First-principles data

At the HSE06-D3(BJ)//r2SCAN+rVV10 with a ωB97M-V cluster correction level, the etch step (*O)3Si(OH) + HF(g) + HF(g) → (*O)3SiF + HF(g) + H2O(g) (HF replacing OH, with a second HF as the proton's relay) on amorphous SiO₂ surface with 1.4 free OH/nm² (at the Si that starts bonded to O at 1.62, O at 1.63, O at 1.65 and O at 1.66 Å, whose 1.62 Å bond breaks, 1.45 nm² cell) (remark: not checked against measurements; one patch of a glass that a learned potential made; one site of one small amorphous model; the surface is metastable, as it has a lower form) shows an E_coads (both molecules before reaction, negative when bound) of -1.30 eV, an energy of the separated products relative to the separated reactants of -0.38 eV, a reaction energy before product desorption (relative to isolated reactants) of -0.85 eV and a combined desorption energy of the two volatile products of 0.47 eV.